Calculated properties

Q: What does RPA@r2SCAN give for tetragonal Ti2MoNi (P4/mmm)?
A: The formation energy is -0.23 eV per atom.

Q: What does SCAN+rVV10 give for rhombohedral NaBiSSe (R3m)?
A: The formation energy is -0.81 eV per atom.

Task: estimate the r2SCAN+D3(BJ)-ATM+SOC result for monoclinic LuAlBr4Cl2 (C2).
Answer: formation energy -1.97 eV per atom

Q: What does rev-vdW-DF2 give for tetragonal YHfCu4 (P4/mmm)?
A: The formation energy is -0.17 eV per atom.

Task: estimate the PBEsol result for LaLuCu2O2Te2 (P4mm).
Answer: formation energy -1.83 eV per atom

Task: estimate the r²SCAN result for rhombohedral Mg2Cd3S2Se3 (R3m).
Answer: formation energy -1.08 eV per atom

Task: estimate the rev-vdW-DF2 result for rhombohedral CsNa2P (R-3m) (remark: doubtful: it includes the strain energy of another functional's geometry).
Answer: formation energy -0.30 eV per atom

Q: What does r²SCAN give for Nb3WSn2 (Amm2)?
A: The formation energy is -0.03 eV per atom.

Task: estimate the HSE06 result for orthorhombic NaMg2InSe2S2 (Fmm2).
Answer: formation energy -1.21 eV per atom

Q: What does r2SCAN+rVV10 give for tetragonal Sc3Pd2Ag (P4/mmm)?
A: The formation energy is -0.71 eV per atom.

Task: estimate the PET-OMAD-S (machine-learned potential) result for AgAl3As2Te2 (P-4m2).
Answer: formation energy -0.33 eV per atom

Q: What does LDA give for Ba2ScVO6 (Fm-3m)?
A: The formation energy is -3.32 eV per atom.